Computed values

Within r²SCAN+rVV10, BiSn2Se3Br in #8 is found to have a total (electronic + ionic) dielectric constant of 61.